DFT results

* gas-phase ion-pair formation e⁻ + BMe2(OMe) → BMe(OMe)⁺ + CH3⁻ + e⁻: B2GP-PLYP-D3(BJ)//ωB97X-D3(BJ) (remark: not checked against measurements) 0 K thermochemical threshold energy 9.95 eV
* amorphous InGaZnO$_4$ generated with a cooling rate of 3 K/ps, O atom (bonded to 2 Ga and 1 Zn at 1.82 to 1.95 Å), quenched, defect-free, sample ID 5: DFT (r2SCAN) (remark: such values missed their lab check; a learned potential made the glass) ¹⁷O C_Q 5.08 MHz, EFG tensor asymmetry 0.32
* an isolated pair of neutral Na and La atoms, lowest electronic state found, classical scattering by the repulsive part of the potential, by centre-of-mass energy: scalar-relativistic CCSD(T) (remark: not checked against measurements; less sure, as one determinant describes the pair poorly) momentum-transfer cross section at 100 eV 3.96 Å², momentum-transfer cross section at 300 eV 2.23 Å², momentum-transfer cross section at 1000 eV 1.12 Å², momentum-transfer cross section at 3000 eV 0.529 Å²
* Y-Au compound Y$_3$Au$_2$ (space group P4/mbm, #127), structure optimized with r2SCAN: r²SCAN with spin–orbit coupling + Boltzmann transport with a constant mean free path (remark: the same calculation in r2SCAN missed its lab check) apparent carrier concentration from the magnitude of the mean Hall coefficient at 295 K 0.729 ×10²² cm⁻³, Hall mobility at 295 K divided by the mean free path in nm 2.34 cm2/V·s
* adsorbate-free (0001) surface of the α polymorph of Al$_2$O$_3$, band of the torsion of CH3 bonded to Si (2 modes per cell) at the reacting site after the step SiMe3(NMe2) → SiMe3* + NMe2*, simulation cell of 1.4 nm²: r²SCAN+rVV10 (remark: the product may have lower forms) band composition (share of the assigned motion) 78 %
* O at the (11-23)[1-100] symmetric tilt grain boundary in hcp Ru, interstitial, 1.21 solute atoms per nm²: PBEsol + Landauer transport (remark: the same calculation in r2SCAN missed its lab check on pure metals' clean boundaries; may not be converged) ΔRA relative to the clean boundary -0.030 fΩ m², resistance-area product 0.618 fΩ m², average probability of electron reflection 51.7 %, G/A (Landauer) 0.8364 ×10¹⁵ S/m²
* amorphous In-Ga-Zn-O (In:Ga:Zn = 1:3:6), Ga atom (bonded to 5 O at 1.86 to 2.03 Å), quenched, defect-free, sample ID 2: HSE06 on r²SCAN geometries (remark: such values missed their lab check; a learned potential made the glass) NQCC C_Q for Ga-71 -13.6 MHz
* amorphous SiO2 with 4.1 OH per nm², (ethylcyclopentadienyl)(pyrrolyl)ruthenium adsorbed on a full inhibitor layer of bis(dimethylamino)dimethylsilane (bound by SiMe2(NMe2)2 + H* → SiC4H12N* + C2H7N; 2.1 per nm²), less one molecule per cell,, 1.45 nm² cell: transition-state theory on HSE06-D3(BJ)//r²SCAN+rVV10 (remark: not checked against measurements; one patch of a glass that a learned potential made; the reference layer relaxed to a lower form; the slab has a lower form; with estimated vibrations) activation energy for molecular desorption from the Arrhenius equation at 250 °C 1.10 eV, log10 of the rate coefficient for molecular desorption in s⁻¹ at 150 °C 4.9, log10 of the rate coefficient for molecular desorption in s⁻¹ at 250 °C 7.4, log10 of the rate coefficient for molecular desorption in s⁻¹ at 350 °C 9.1
* Nb-doped polar orthorhombic (Pca2_1) Hf$_{0.5}$Zr$_{0.5}$O$_2$ with Nb on 12.5% of the cation sites and compensating vacancies on 3.12% of the cation sites, zero stress, one Zr$_{14}$Hf$_{13}$Nb$_4$O$_{64}$ special quasirandom structure (SQS): r²SCAN+rVV10 mean Born dynamical charge of Nb 6.13 e, mean Born dynamical charge of Hf 5.31 e, mean Born dynamical charge of Zr 5.35 e, mean Born dynamical charge of O -2.63 e
* tetragonal (P42/nmc) Hf0.5Zr0.5O2 with Sn on 37.5% of the cation sites, stress-free, one quasi-random Sn12Hf10Zr10O64 cell: DFT (LDA) (remark: not checked against measurements) theoretical bandgap (counting any defect levels) 3.17 eV
* wz-GaN with a cation-site In concentration of 33.3%, film orientation (0001), biaxial strain -1%, one Ga$_{32}$In$_{16}$N$_{48}$ SQS, switching path: uniform, via layered hexagonal: DFT (r2SCAN) (remark: not checked against measurements) barrier height for polarization switching 552.0 meV per formula unit, end-point energy difference of the switching path (final minus initial) at fixed dopant arrangement 0.2 meV per formula unit, spontaneous polarization P$_s$ (half the switched charge along c) 127.4 μC/cm2
* loss of one Br atom from adsorbed SiH$_3$Br to the surface, forming SiH$_3$* and Br*, on Si-terminated TaSi$_2$(10$\bar{1}$2): r²SCAN+rVV10//rev-vdW-DF2 (remark: not checked against measurements) ΔE$_r$ (each adsorbed species calculated separately) -1.44 eV
* ZrO$_2$ (Pca2₁) doped with Sn at 25% of the cation sublattice, 0 GPa, one Zr$_{24}$Sn$_8$O$_{64}$ quasirandom supercell, spatially uniform +P to −P switching, cross-plane oxygen motion through Pbcm: HSE06 on r²SCAN+rVV10 geometries (remark: not checked against measurements) barrier height for polarization switching 184.1 meV per formula unit
* HBr adsorbate on a hydroxylated monoclinic HfO$_2$($\bar{1}$11) surface with terminal and bridging OH coverages of 2.3 and 2.3 per nm², respectively, molecularly adsorbed at 0.76 per nm²: RPBE-D3//r²SCAN+rVV10 (remark: not checked against measurements; at best metastable, as a reacted form is lower in r2SCAN+rVV10) E$_{ads}$ (negative for stable adsorption) -0.50 eV
* the gas-phase dissociation Te(SiMe3)F → TeF + SiMe3: ωB97M-V//ωB97X-D3(BJ) (remark: not checked against measurements) ΔE$_{diss}$(0 K) 2.87 eV
* tungsten substituted on the hafnium site at the 180° domain wall on (010) in ferroelectric Pca2_1 Hf$_{0.5}$Zr$_{0.5}$O$_2$, opposite sign of tetragonal distortion in the two domains, no polar-layer offset, local Pbca structure, cations layered along [001], defect of charge +2 at fractional coordinates (0, 0, 0) of the paraelectric parent, wall area 53 Å² per defect, oxygen crosses the cation plane as the wall moves: LDA on r²SCAN+rVV10 geometries (remark: not checked against measurements) barrier to domain-wall motion in the defect-free reference, same wall area 0.766 eV